[PBEsol] Ba2MgAu6Si (R-3m), (11-20) surface, 10.1 Å film: vacuum work function = 4.04 eV
[LDA] Co2Pd2Ni3 (Imm2), (100) surface, 6.4 Å film: vacuum work function = 4.60 eV
[HSE06] tetragonal TiRh4Al5 (No. 123), (110) surface, 8.3 Å film: vacuum work function = 4.57 eV
[r2SCAN] YbAl3 (Pm-3m), (111) surface, 9.7 Å film: vacuum work function = 3.66 eV
[HSE06] tetragonal Mg2Pd3Zn (No. 123), (110) surface, 8.4 Å film: vacuum work function = 4.02 eV
[HSE06] trigonal Sc2ZrN3 (No. 164), (10-10) surface, 5.5 Å film: vacuum work function = 3.73 eV
[PBEsol] PtAl4Ge, (101) film, about 14 Å thick (on the ordered crystal's own axes), with In for the outermost Al: vacuum work function = 4.08 eV
[r2SCAN] GeSbTe3, Pb substitutional on Sb (Pb_Sb) in a sheet, 1 in 8: vacuum work function = 5.05 eV
[SCAN+rVV10] SnMoSe4, sheet: vacuum work function = 5.53 eV
[HSE06] orthorhombic FeB (No. 63), (100) surface, 7.1 Å film (remark: doubtful): vacuum work function = 4.44 eV; vs experiment: FeB (Pnma): work function = 3.6 eV
[PBEsol] monoclinic Pd2Au6Al (No. 12), (100) surface, 14.1 Å film: vacuum work function = 5.09 eV
[r2SCAN] orthorhombic Ag4Cu (No. 47), (110) surface, 9.1 Å film: vacuum work function = 4.44 eV
[PBEsol] Ag2AsSe3 (Imm2), (010) surface, 12.0 Å film: vacuum work function = 5.23 eV
[r²SCAN+rVV10] La5CoAu2 (Pbam), (010) surface, 12.4 Å film: vacuum work function = 2.72 eV
[PBEsol] tetragonal EuAgSeF (No. 129), (101) surface, 11.1 Å film (remark: doubtful): vacuum work function = 3.74 eV
[WC] TiVO4 (Pmma), (110) surface, 5.3 Å film: vacuum work function = 4.94 eV
[LDA] hexagonal Ta2NiAl3 (No. 194), (10-10) surface, 13.2 Å film: vacuum work function = 4.09 eV
[HSE12s] monoclinic ZrGa2Al3 (No. 15), (001) surface, 7.8 Å film: vacuum work function = 4.15 eV
[MS-PBEl] orthorhombic La5FeAg2 (No. 55), (010) surface, 12.2 Å film: vacuum work function = 2.86 eV
[HSE06] BaFeSi3, (100) film, about 8 Å thick (on the ordered crystal's own axes), with Ni for the outermost Fe: vacuum work function = 3.33 eV
[HSE03] monoclinic Ba2Ca3Ag2 (No. 12), (110) surface, 12.6 Å film: vacuum work function = 2.52 eV
[PBEsol] cubic MgRh2Si (No. 225), (110) surface, 4.2 Å film: vacuum work function = 4.29 eV
[LDA] orthorhombic IrIn2O6 (No. 58), (001) surface, 13.1 Å film: vacuum work function = 5.13 eV
[PBEsol] WMn2Ga (Fm-3m), (110) surface, 4.1 Å film: vacuum work function = 4.78 eV